DFT results

amorphous InGaZnO4 of low density (5.53 g/cm³), O atom (bonded to 2 In and 1 Ga at 1.83 to 2.15 Å), defect-free, quenched sample 8 | HSE06 on r²SCAN geometries (remark: such values missed their lab check; a learned potential made the glass) | oxygen-17 quadrupolar coupling C_Q: 4.66 MHz